Calculations on a parallel bilayer of BN in Ab Bc stacking (under a vertical pressure of 4 GPa, sites lettered from the bottom, anions in capitals) with rev-vdW-DF2 with spin-orbit coupling (remark: not checked against measurements) yield a theoretical Eg of 4.36 eV.

With HSE06 on r2SCAN+rVV10 geometries, we obtain for h-BN-like Ga0.75Sc0.25N with 16.7% Gd substitution on the cation sublattice, layers constrained to be planar (zero pressure, one Ga28Sc12Gd8N48 SQS) (remark: this method missed its lab check; 4f levels left out) a theoretical Eg (counting any defect levels) of 2.33 eV.

Calculations on Si-substituted ZrO2 (monoclinic, P21/c) with a Si cation fraction of 6.25% (zero pressure, one Zr30Si2O64 SQS) with HSE06 (remark: not checked against measurements) yield a theoretical Eg (counting any defect levels) of 5.44 eV.

Calculations on O-deficient, Ba-doped monoclinic Hf0.5Zr0.5O2 (P21/c), 3.12% of cation sites holding Ba and 1.56% of O sites empty for charge neutrality (polar-phase (001) in-plane lattice, ε∥ = +2%, this phase in its lowest-energy epitaxial orientation, single quasirandom Zr16Hf15BaO63 supercell) with HSE06 on r2SCAN+rVV10 geometries (remark: not checked against measurements) yield a theoretical Eg (counting any defect levels) of 5.36 eV.

With HSE06, we obtain for Zn-Ta co-doped wurtzite AlN with 16.7% Zn and 8.33% Ta on the cation sites (zero pressure, one Al36Zn8Ta4N48 SQS) (remark: this method missed its lab check) a theoretical Eg (counting any defect levels) of 2.80 eV.

With HSE06, we obtain for polar orthorhombic (Pca21) HfO2 with Al on 6.25% of the cation sites, Ce on 3.12% of the cation sites and compensating vacancies on 1.56% of the O sites (stress-free, one quasi-random Hf29Al2CeO63 cell) (remark: not checked against measurements) a theoretical Eg (counting any defect levels) of 3.66 eV.

With r2SCAN+rVV10, we obtain for a 180° wall with an (010) wall plane in the polar o-phase (Pca2_1) of ZrO2 (with the tetragonal pattern kept and the polar layers in register) (remark: not checked against measurements) a theoretical Eg (of a single domain, on the supercell's k-mesh) of 4.41 eV, a theoretical Eg (with the walls, on the supercell's k-mesh) of 4.38 eV, a valence band maximum relative to that of a single domain of 0.06 eV and a conduction band edge relative to a single domain's of 0.04 eV.

Calculations on O-deficient, Er-doped monoclinic HfO2 (P21/c), 12.5% of cation sites holding Er and 3.12% of O sites empty for charge neutrality (zero pressure, one Hf28Er4O62 SQS) with HSE06 (remark: not checked against measurements; 4f levels left out) yield a theoretical Eg (counting any defect levels) of 5.29 eV.

With HSE06 on r2SCAN+rVV10 geometries, we obtain for the P21/c monoclinic phase of HfO2 with Sc dopants on 6.25% of cation sites and Nb co-dopants on 6.25% (zero pressure, one Hf28Sc2Nb2O64 SQS) (remark: not checked against measurements) a theoretical Eg (counting any defect levels) of 4.58 eV.

Calculations on polar orthorhombic Hf0.5Zr0.5O2 (space group 29) with a cation-site Si fraction of 6.25% (-2% biaxially strained (111) film, disorder represented by a single Hf15Zr15Si2O64 SQS, concerted polarization flip, polar and spacer layers exchanging roles) with HSE06 on r2SCAN+rVV10 geometries yield a theoretical Eg (at the transition state) of 5.89 eV.

With PBEsol, we obtain for a superlattice of alternating (110) layers of rock-salt SrO and BaO (2 and 1 cation planes in turn, stress-free, space group Immm) (remark: not checked against measurements) a theoretical Eg of 2.36 eV.

With HSE06 on r2SCAN+rVV10 geometries, we obtain for wurtzite AlN with Y on 16.7% of the cation sites (stress-free, one quasi-random Al40Y8N48 cell, uniform polarization reversal through the layered hexagonal structure) a theoretical Eg (at the transition state) of 3.29 eV.

Calculations on B-doped zinc-blende GaN (2.08% of cations replaced) (zero pressure, one Ga47BN48 SQS) with LDA (remark: the same calculation in HSE06 missed its lab check) yield a theoretical Eg (counting any defect levels) of 2.01 eV.

With TASK on r2SCAN+rVV10 geometries, we obtain for bulk BaTiO3 with the polar tetragonal P4mm structure (at -2.2% biaxial strain in its (001) plane) (remark: not checked against measurements) a theoretical Eg of 2.69 eV.

Calculations on monoclinic (P21/c) ZrO2 with Mo on 6.25% of the cation sites and compensating vacancies on 3.12% of the cation sites (stress-free, one quasi-random Zr29Mo2O64 cell) with HSE06 on r2SCAN+rVV10 geometries (remark: not checked against measurements) yield a theoretical Eg (counting any defect levels) of 3.21 eV.

With HSE06 on r2SCAN+rVV10 geometries, we obtain for polar orthorhombic (Pca21) HfO2 with Cd on 9.38% of the cation sites and compensating vacancies on 4.69% of the O sites (zero stress, one Hf29Cd3O61 SQS supercell, coherent switching, oxygen moving across the cation planes, Pbcm pathway) (remark: includes an atom's hop to another site) a theoretical Eg (at the transition state) of 4.61 eV.